When holes in orthorhombic-I zirconium(IV) oxide in Pbca, no. 61 is calculated with r²SCAN + SOC, the Seebeck coefficient at 600 K and a carrier concentration of 1e+18 cm⁻³ is 745 μV/K, the Seebeck coefficient at 600 K and a carrier concentration of 1e+19 cm⁻³ is 547 μV/K, the Seebeck coefficient at 600 K and a carrier concentration of 1e+20 cm⁻³ is 349 μV/K and the Seebeck coefficient at 600 K and a carrier concentration of 1e+21 cm⁻³ is 150 μV/K. When AlSiSe$_{3}$ in P$\bar{3}$1m, no. 162 is calculated with r²SCAN+rVV10, the distance between nearest silicon atoms is 2.23 Å, the minimum Si–Se interatomic distance is 2.28 Å and the minimum Al–Se interatomic distance is 2.61 Å. When α-MnMoO4-type chromium(III) vanadate (300 K) is calculated with r²SCAN+U, the lattice thermal conductivity κ$_{L}$ is 9.4 W m⁻¹ K⁻¹, the isotope-pure lattice thermal conductivity (LTC) is 9.4 W m⁻¹ K⁻¹, the lattice thermal conductivity κ$_{L}$ for 100 nm grains is 5.6 W m⁻¹ K⁻¹, the phonon thermal diffusivity is 3.7 mm²/s, the isochoric heat capacity per unit volume is 2.50 MJ/(m³ K) and the heat-capacity-weighted anharmonic linewidth-to-frequency ratio in percent is 1.3. We ran r2SCAN meta-GGA on YAB (yttrium aluminium borate) (300 K) and found that its lattice thermal conductivity κ$_{L}$ is 10 W m⁻¹ K⁻¹, its isotope-pure lattice thermal conductivity (LTC) is 10 W m⁻¹ K⁻¹, its lattice thermal conductivity κ$_{L}$ for 100 nm grains is 7.6 W m⁻¹ K⁻¹, its phonon thermal diffusivity is 3.9 mm²/s, its isochoric heat capacity per unit volume is 2.69 MJ/(m³ K) and its heat-capacity-weighted anharmonic linewidth-to-frequency ratio in percent is 1.0. Measurements on it find a thermal conductivity of 11.891 W/(m K) (single crystal, along a).